Calculated properties

NiPd2Pt2 (space group R-3m) | r²SCAN | V<sub>zz</sub>(Ni) -1.07 ×10²¹ V/m² | asymmetry parameter of the electric field gradient at Ni 0.00 | Ni quadrupolar coupling constant C<sub>Q</sub> (absolute value) 4.18 MHz | maximum nickel nuclear quadrupole resonance (NQR) frequency 2.09 MHz | V<sub>zz</sub>(Pd) -2.44 ×10²¹ V/m² | asymmetry parameter of the electric field gradient at Pd 0.00